Computed values

Zr substitutional at the S site of freestanding single-layer 1T-ZrS2 by HSE06 (remark: such values missed their lab check) → (+2/+1) defect level above the top of the valence band 1.09 eV, (+2/+1) defect level below the bottom of the conduction band 0.96 eV, charge-state transition energy E(+2/+1) on the absolute vacuum scale -6.02 eV
a-Si3N4 with 4.3 NH2/nm² and 4.3 NH/nm², Si atom (bonded to 3 Cl and Si) of intact adsorbed Si2Cl6, θ = 0.86 nm⁻² by r²SCAN ΔSCF on r²SCAN+rVV10 geometries (remark: not checked against measurements; one small patch, and a learned potential made the glass; the surface is metastable, as it has a lower form) → Si 2p3/2 core-electron binding energy shift (ΔCEBE) relative to Si bound to 3 Cl and Si in an isolated Si2Cl6 molecule -2.54 eV, initial-state contribution to the Si 2p3/2 core-level shift relative to Si bonded to 3 Cl and Si in gas-phase Si2Cl6 -1.49 eV, Si 2p3/2 BE shift due to final-state effects (ref. Si bound to 3 Cl and Si in Si2Cl6 vapour) -1.05 eV
reaction Ru(C6H6)(chd)* → Ru(cyclo[CCHCHCHCHCH])(chd)* + H* on Ru(0001) precovered with 10.1 H per nm², 1.59 nm² cell, chd: 1,3-cyclohexadiene by harmonic transition-state theory on rev-vdW-DF2 (remark: this method missed its lab check on clean surfaces' barriers; the search may have missed a lower arrangement of the layer; any barrier to entering the layer is left out; may be too fast, as any rise to the separated fragments isn't counted) → base-10 logarithm of the reaction probability per incident gas molecule at 300 °C, if not blocked by the layer 0.0
clean (111) facet of Cu2O, ordered monolayer of the phosphonic acid C11H25O3P (R-PO(OH)2 → RPO3H* + H*, R = undecyl, H* on a surface anion) by rev-vdW-DF2 (remark: this kind of calculation missed its lab check; a non-stoichiometric surface may be more stable; at one density or more, not every molecule is bonded to the surface; at one density or more, protons moved, so the layer isn't quite the equation's product; at one density or more, includes a rearrangement of the surface) → grafting density σ with the lower energy per molecule (tested at 3.23 and 4.84) 3.23 molecules/nm²